1. TlSbTeO6 in #149: LDA (VWN) calculated band gap 1.74 eV
2. Sn3Te2Se in #155: HISS calculated band gap 0.00 eV
3. C2N2 (cyanogen) in #61, 4 GPa: r2SCAN+D3(BJ)-ATM calculated band gap 4.08 eV
4. RuPt3Ni2 in #156, same cell size and shape as RuCo3Ni2: DFT-HSE06 calculated band gap 0.00 eV
5. GeC2O4 in #15: DFT (LDA) calculated band gap 2.38 eV
6. YTlTe2 in #166: SOGGA11-X calculated band gap 2.59 eV
7. Ag2ZnO2 in #72: GW (G₀W₀@r2SCAN) calculated band gap 1.75 eV
8. wurtzite CdSe in P63mc, +1% biaxial strain in the (10-10) plane: B1WC calculated band gap 1.38 eV [measured: unstrained CdSe (α, P63mc): band gap = 1.74 eV (298 K)]
9. GeIBr2 in C2/m, at 4 GPa: MS1 calculated band gap 2.28 eV
10. cubic cesium lead chloride in #221: DFT-HSE06 calculated band gap 2.84 eV
11. Ge4AsP3 in #107, 9 GPa: DFT (LDA) calculated band gap 0.00 eV
12. BeHg4Se5 in #82: DFT-HSE06 calculated band gap 0.58 eV
13. MgFe2O3 in #12, 1.5 GPa: r2SCAN+rVV10 (remark: not the ground state) calculated band gap 0.45 eV
14. InGaS2Se in #36: DFT (LDA) calculated band gap 1.25 eV
15. Ba3MgO in Pm-3m: OFR2 calculated band gap 0.00 eV
16. RbInAsH in #156: DD-r2SCANH calculated band gap 1.60 eV